crystal; space group; case; functional; remark; result
NaAsH6; R-3m; -; WC; -; DOS within ~0.4 eV of E_F 0.071 states/eV per atom
Ge3Si3N8; R3, rhombohedral; neutral nitrogen vacancy defect (next to 3 Si), calculated in a cell of 28 atoms; DFT (PBE); -; "total magnetic moment per cell 0.999 μB; largest local spin magnetic moment μ_spin 0.095 μB"
ZnNi; -; (110) film, thickness of about 8 Å, with substitution of the outermost Zn by Mn; BLYP; -; work function 3.9 eV
HfZr3O8; Pmm2; neutral O vacancy (site 1 of 6), 24-atom cell; DFT (PBE); -; maximum displacement of a host atom from its unrelaxed position 0.129 Å
AgKLi2F4; I-4, tetragonal; mercury incorporated on the potassium sublattice, 1-in-4 replacement; r2SCAN meta-GGA; -; "total magnetic moment per cell 1 μB; largest local spin magnetic moment μ_spin 0.314 μB"
Ba2Ag2PBi; P-6m2, hexagonal; (11-20)-oriented surface, 9.4 Å thick film; r²SCAN+D3(BJ); -; electron affinity 2.8 eV
Au3K2; Immm, orthorhombic; (100)-oriented surface, 7.3 Å thick film; r2SCAN meta-GGA; doubtful: it includes the strain energy of another functional's geometry; surface energy 0.5 J/m2
IrPt; R-3m; neutral Pt vacancy, 32-atom cell, Ir-rich; optB88-vdW; doubtful: it includes the strain energy of another functional's geometry; defect formation energy 1.0 eV